Calculated properties

formula	space group	case	functional	remark	result
the reaction AlI* + H* → Al* + HI* on Al-terminated Ni2Al3(10-11)	-	-	rev-vdW-DF2	this method puts whole depositions too far uphill	reaction energy for separately adsorbed reactants and products 1.74 eV
oxygen vacancy close to the interface between SiO2 and the polar faces of 4H-SiC (model 3)	-	2.7 Å from interface 1 on the amorphous SiO2 side, Si-face (0001) 4H-SiC/SiO2 interface, bonded to 2 Si atoms	DFT-r2SCAN	one site in one model; the same calculation in HSE06 missed its lab check	effective correlation energy U_eff at charge state +1 -0.89 eV
monoclinic zirconium dioxide	-	defect pair of an Al-on-Zr substitution and an Y-on-Zr substitution (AlZr–YZr), defect charge of -2	DFT-r2SCAN	-	Q_O (Bader, single atom at r = 3.0 Å from the defect centre) -1.36 e; net Bader charge of one oxygen atom located 3.1 Å from the center of the defect, for the lower-valued of 2 kinds of site there -1.43 e; mean Bader charge on the 2 O atoms in the higher-valued of 2 groups at 3.1 Å from the defect centre -1.32 e; Q_O (Bader, single atom at r = 3.4 Å from the defect centre) -1.30 e; Q_O (Bader, single atom at r = 3.5 Å from the defect centre) -1.43 e; mean Bader charge on 2 O atoms at 3.9 Å from the defect centre -1.39 e
OH/H-terminated Ge(100)-(2×1) (one of each per dimer, all OH on the same side of the dimer row)	-	N atom (in C6H18N3Ti; bonded to 2 C and Ti; accepting an H bond from O; one of 3 alike) of the adsorbed product of the step O-H* + Ti(NMe2)4 → O-Ti(NMe2)3* + HNMe2, adsorbate coverage of 0.78 per nm²	r2SCAN ΔSCF on r2SCAN+rVV10 geometries	its lab check passed, but had no case like this; the product may have lower forms	N 1s BE (vs. E_vac of the adsorbate-free surface, one-point calibration to experiment) 402.46 eV
RhH2F4 + H2 → RhH3F3 + HF (gas-phase protonolysis)	-	-	ωB97X-D3(BJ)	a species has a lower, rearranged form	Rh-H bond length in the first product (bond formed by the reaction) 1.56 Å; BO_Mayer(Rh–H) of the new bond in product 1 0.78; q_Rh (Hirshfeld, product 1) 0.69 e
substitutional Nb on the Si site 3.1 Å below the Ni-terminated δ-Ni2Si(100) surface	-	axis convention b < a < c	BEEF-vdW on rescaled rev-vdW-DF2 geometries	the same calculation in rev-vdW-DF2 missed its lab check on pure metals; reference state: metastable, as a structure with a displaced host atom lies lower	energy of the impurity at this site relative to the same kind of site 3.5 Å deep (negative means more stable here) -0.07 eV
cubic scandia	-	Ta-on-Sc substitution (TaSc), 24d Wyckoff site, 6-fold oxygen coordination, average distance 2.12 Å, chemical potentials equal to those of the pure elements	r2SCAN with HSE06 band edges	not checked against measurements	formation energy (EF = Eg/2) 1.05 eV; most stable charge state with the Fermi level at midgap 2 e
bare AlN(10-10)	-	Si atom (in H7NSi3; bonded to 3 H and N) of reacted trisilylamine (split into H7NSi3 (on N) and 2 × H (on Al)), coverage 1.08 per nm²	r2SCAN ΔSCF on r2SCAN+rVV10 geometries	its lab check passed, but had no case like this; other products may be lower	Si 2p3/2 BE (vs. E_vac of the adsorbate-free surface, one-point calibration to experiment) 106.29 eV
Zn atom occupying an Ti site in amorphous Ti47N33O20	-	site-averaged	RPBE on r2SCAN geometries	not checked against measurements; a learned potential made the glass; only 1 site gave a value; sites were chosen for an easy hop of the host's atom	defect-pair binding energy with a neighbouring V_Ti (positive: attractive, negative: repulsive) -0.15 eV
SiO2 (amorphous, 1.4 free OH/nm²)	-	one impact of a neutral 25 eV Ne atom, incidence: normal, impact parameters: 0.34 Å (O, 0.6 Å deep) and 1.46 Å (Si, 1.2 Å deep), slab temperature: 0 K, depth origin: topmost host atom, positive downward	r2SCAN molecular dynamics	the total energy wasn't well conserved; one trajectory, not a mean; a learned potential made the glass	increase in potential energy at t = 365.4 fs 8.15 eV
bare TiO2(110) in the rutile structure	-	ordered monolayer of the sulfonic acid C4H10O3S (R-SO3H → RSO3* + H*, R = butyl, H* on a surface anion)	BEEF-vdW on rev-vdW-DF2 geometries	this kind of calculation missed its lab check; sensitive to the slab's thickness; at one density or more, not every molecule is bonded to the surface; at one density or more, protons moved, so the layer isn't quite the equation's product	most favourable monolayer density in terms of energy per molecule (of 2.61, 3.49 and 5.23) 2.61 molecules/nm²
interstitial C defect in the near-interface region of an Al2O3/4H-SiC(0001) stack	-	4.0 Å inside the a-Al2O3 layer from interface 2, the (000-1) C face of 4H-SiC, (1 Al, 2 O) bonding in the +2 charge state, 5 Al in the -4 charge state	DFT-HSE06	one site in one model; a metastable level; includes a wider rearrangement of the stack; not converged with the cell's size; this method missed its lab check	Fermi level above the 4H-SiC VBM at which charge states +1 and 0 have equal formation energy 0.61 eV; EC − ε(+1/0) of 4H-SiC 2.53 eV; trap energy ET − EV for the +1/0 transition, with respect to the a-Al2O3 valence band 2.68 eV; separation between the amorphous Al2O3 conduction-band edge and the +1/0 trap level, EC − Et 2.75 eV
orthorhombic platinum silicide	Pnma, #62	MnP-type phase, cell edges b < a < c, stretched along [001] with zero transverse and shear stresses	DFT-r2SCAN	in r2SCAN the structure is unstable, or nearly so, even before it's strained	σ_true at 1% tensile strain 2.07 GPa; σ_true at 2.5% tensile strain 5.03 GPa; σ_true at 5% tensile strain 9.51 GPa; σ_true at 7.5% tensile strain 13.2 GPa; σ_true at 10% tensile strain 15.6 GPa; σ_true at 11.2% tensile strain 16.1 GPa
β-silicon carbide	-	vanadium-on-Si substitution, spin state with total moment 0 μB for defect charge +1 and 1 μB for defect charge 0	HISS	from an extrapolated curve; such barriers missed their lab check, and real ones can be far lower	Eb,n (classical, CC diagram, q = +1 before capture) 0.94 eV
TaN	P-6m2	dissolved Ge, rich limits set by the pure elements or spontaneous vacancies, ignoring other compounds	RPBE on r2SCAN geometries	the same calculation in r2SCAN missed its lab check; may not be converged with the cell's size; this route is in doubt	equilibrium activation energy for diffusion by the N vacancy mechanism, relative to its most stable site (Ta-rich limit) 6.04 eV; equilibrium activation energy Q for diffusion via N vacancies in the N-rich limit, measured from its lowest-energy site 11.71 eV
short-circuited Ta(110)/Pca2_1-Hf0.5Zr0.5O2(001)/Ta(110) heterostructure	-	8 cation planes thick, ordered alloy, bcc Ta strained to fit the film, abrupt single-domain model, polarization counted from cubic fluorite, polarized from bottom to top, with one O moved from the film's outermost layer into the electrode at the top interface, one per 79 Å², neutral cell	r2SCAN+rVV10	not checked against measurements	electron donation from the defect to the bottom electrode (BE) atoms by Bader partitioning -0.04; ΔNe (Bader, defect to top electrode's own atoms) -0.63; AIM charge of the moved O -1.39 e; depth of the relocated O measured from the electrode's first metal plane into the electrode 1.14 Å
single Fe atom adsorbed at an A-type, square-microfaceted step of Ir(111)	-	-	transition-state theory on RPBE with r2SCAN+rVV10's prefactor	the same calculation in r2SCAN+rVV10 missed its lab check on barriers; the prefactor is assumed, and may be tenfold off	interlayer mass-transport rate per path, exchange mechanism, downward, at 25 °C 0.058 s⁻¹; interlayer mass-transport rate per path, exchange mechanism, downward, at 100 °C 33 s⁻¹; interlayer mass-transport rate per path, exchange mechanism, downward, at 250 °C 46000 s⁻¹; interlayer mass-transport rate per path, exchange mechanism, downward, at 400 °C 2.5e+06 s⁻¹
amorphous SiOₓ with x = 1.75 (modelled as Si40O70)	-	reaction Si-O + H2 → Si-H + H-O of one molecule with one Si-O bond, at one 1.61 Å bond picked as typical, with the attacked Si bonded to 4 O, and the leaving O to 2 Si at an angle of 123° to the bond	r2SCAN on r2SCAN+rVV10 geometries	the same calculation in r2SCAN+rVV10 missed its lab check on reaction energies; the glass is a bond-switching model	energy of reaction from the separated gas molecule and glass, negative when energetically favored 2.06 eV
Ga-Zn-O in the amorphous phase (Ga:Zn at. ratio 1:5)	-	Zn atom (bonded to 4 O; 3.75 Å from the defect) at interstitial H (charge -1; as H on metal; nearest metals Zn at 1.8 Å, Zn at 1.8 Å, Zn at 2.6 Å, Zn at 2.8 Å and Zn at 2.8 Å)	HSE06 on r2SCAN geometries	such values missed their lab check; a learned potential made the glass; usually not the lowest form at this charge	⁶⁷Zn quadrupolar coupling constant C_Q -20.3 MHz
cubic InAl3P4	P-43m, #215	Si-on-P substitution (SiP), ordered alloy	DFT-HSE06	not checked against measurements	E_ZPL (electron capture, initial charge 0) 1.72 eV; relaxation energy E_rel (electron capture, initial charge 0) 0.32 eV; mean phonon energy ħω for electron capture at q = 0 36 meV; lower bound on the HR factor for electron capture at charge 0 8.9; classical ΔEb for nonradiative electron capture at charge 0 1.53 eV; PL peak position for radiative electron capture by the 0 charge state 1.40 eV
amorphous In-Zn oxide (In:Zn = 1:5)	-	O atom (bonded to 1 In and 3 Zn; 3.91 Å from the defect) at interstitial H (charge +1; as a hydroxyl; nearest metals Zn at 2.4 Å, Zn at 2.6 Å, Zn at 2.6 Å, Zn at 2.8 Å and Zn at 2.9 Å)	DFT-r2SCAN	such values missed their lab check; a learned potential made the glass; includes a lasting rearrangement of the glass	¹⁷O quadrupolar coupling constant C_Q -2.15 MHz; quadrupolar asymmetry 0.05
cubic nickel disilicide	Fm-3m, #225	Bi solute, rich limits from the elemental reference phases or the onset of spontaneous vacancy formation, neglecting secondary compound phases	RPBE on r2SCAN geometries	the same calculation in r2SCAN missed its lab check; this route is in doubt	equilibrium activation energy for diffusion by the Si vacancy mechanism, relative to its most stable site (Ni-rich limit) 0.69 eV; equilibrium activation energy Q for diffusion via Si vacancies in the Si-rich limit, measured from its lowest-energy site 1.16 eV
gas-phase dissociative ionization e⁻ + NbF4(OiPr) → NbF3(OiPr)⁺ + F + 2 e⁻	-	-	PBE0-D3(BJ)//ωB97X-D3(BJ)	not checked against measurements	thermochemical threshold at 0 K 12.09 eV
In-Ga-O in the amorphous phase (In:Ga at. ratio 1:1)	-	Ga atom (bonded to 4 O; to 5 O without the defect; 3.67 Å from the defect) at an O vacancy holding one H (charge +1; as H on metal; the missing O was bonded to 3 In and 1 Ga; nearest metals In at 2.5 Å, In at 2.5 Å, In at 2.7 Å, Ga at 2.7 Å and In at 3.0 Å)	DFT-r2SCAN	not checked against measurements; a learned potential made the glass; includes a lasting rearrangement of the glass; without the cell's charged background, about 0.2 eV higher per unit of positive charge; with the core hole its sign may differ	initial-state Ga 1s core-level binding energy shift relative to the Ga average in the defect-free film -0.04 eV; initial-state Ga 1s core-level shift (CLS) from the same atom's binding energy in the pristine structure -0.01 eV
amorphous phase of In-Ga-Zn-O with 2:1:3 cation stoichiometry	-	O atom (bonded to 2 In and 2 Zn; 3.31 Å from the defect) at an O vacancy with one H 3.6 Å away (charge -1; as H on metal; the missing O was bonded to 1 In, 2 Ga and 1 Zn; the metals nearest to the vacant site are Ga at 1.3 Å, In at 1.7 Å, Zn at 2.7 Å, Ga at 3.1 Å and Zn at 3.3 Å)	DFT-r2SCAN	not checked against measurements; a learned potential made the glass; metals trap two of the electrons, and in HSE06 such forms are almost never as stable as charge +1; without the cell's charged background, about 0.2 eV higher per unit of positive charge; with the core hole its sign may differ	initial-state O 1s core-level binding energy shift relative to the O average in the defect-free film 0.24 eV; initial-state O 1s core-level shift (CLS) from the same atom's binding energy in the pristine structure -0.06 eV
entrance complex for the Rh(CO)4 + HCl abstraction channel of the gas-phase Cl + RhH(CO)4 reaction	-	spin doublet	PW6B95-D3(BJ)//ωB97X-D3(BJ)	not checked against measurements	ΔH_298 with respect to the isolated reactants -111.8 kJ/mol
Cu(111) (clean surface)	-	C atom (bonded to H, 2 C and Sc; one of 10 alike) of intact adsorbed ScCp3, adsorbate coverage of 1.14 per nm²	r2SCAN on r2SCAN+rVV10 geometries	partly dissociated, with a bond stretched by over 18%	Bader atomic charge q(C) in the electronic ground state -0.25 e; CLS_max − CLS_min for C 1s over like atoms (initial state) 0.16 eV
amorphous phase of In-Ga-Zn-O with 1:4:1 cation stoichiometry	-	In atom (bonded to 5 O; to 6 O without the defect; 3.09 Å from the defect) at interstitial H (charge -1; as a hydroxyl; nearest metals Zn at 2.4 Å, Ga at 2.5 Å, Zn at 2.6 Å, Ga at 2.6 Å and In at 3.1 Å)	HSE06 on r2SCAN geometries	such values missed their lab check, which had only other elements; a learned potential made the glass; metals trap two of the electrons, and in HSE06 such forms are almost never as stable as charge +1; includes a lasting rearrangement of the glass	indium-115 quadrupolar coupling C_Q 119 MHz
reaction Pt(CH3)2(cod)(g) + 29 H2O2(g) → Pt(s) + 10 CO2(g) + 38 H2O(g)	-	cod: 1,5-cyclooctadiene	RPBE//rev-vdW-DF2	this method missed its lab check, putting depositions too far uphill	reaction energy (electronic) -92.32 eV; Gibbs free energy change at 200 °C for gaseous reactants and products each at 1 bar -104.72 eV; Gibbs free energy change at 300 °C for gaseous reactants and products each at 1 bar -107.17 eV; Gibbs free energy change at 400 °C for gaseous reactants and products each at 1 bar -109.55 eV
Si–O bond cleavage in Si(OSiH3)F2-OSiH3 (a cluster model of SiO2) by HF2⁻ in aqueous solution	-	explicit solvation by 6 further H2O, 1 mol dm⁻³ etchant, by an associative mechanism	LC-ωPBE-D3(BJ)/SMD//B3LYP-D4	this method missed its lab check	relative Gibbs energy of the pre-reactive complex (25 °C, separated reactants as zero) 29.9 kJ/mol; free energy of the Si–F bond-forming transition state TS1 relative to the isolated reactants at 25 °C 31.8 kJ/mol; G(first intermediate, adduct) − G(separated reactants) at 25 °C 6.1 kJ/mol; free energy of the Si–F bond-forming/H-transfer transition state TS2 at 25 °C relative to the reactants at infinite separation 37.2 kJ/mol; Gibbs free energy of the second intermediate (adduct) relative to the separated reactants at 25 °C 6.3 kJ/mol; relative Gibbs energy of intermediate 3 (adduct, 25 °C, separated reactants = 0) -0.2 kJ/mol
HZO	P-1, #2	Re-on-Zr substitution (ReZr), ordered alloy	G0W0@r2SCAN + r2SCAN relaxation energies	spin-orbit coupling matters here, and is left out; less sure for a partly filled d or f shell; an unsure finite-size correction; a charge may not be stable; the host's gap may be too narrow; not converged with the cell's size; not checked against measurements	(−4/−5) CTL above the VBM 5.00 eV
second transition state in the aqueous cleavage of the Si-O bond of Si(GeH3)3-OH (a cluster model of SiGe) by OH⁻	-	3 further explicit waters, etchant at 1 mol/L, associative path; at this point: Si-O breaks and H transfer	B3LYP-D4/C-PCM	-	Si–O_LG distance (LG: leaving group) 2.556 Å; absolute value of the imaginary frequency 89 cm-1